Computed values

- AlAs₃Ga₂In₃P₃ [No. 157], (101̄0) facet, 6.2 Å thick film: DFT (r2SCAN) (remark: doubtful: the step to a band edge, which was taken from another method's bands, may not hold here) electron affinity χ 4.40 eV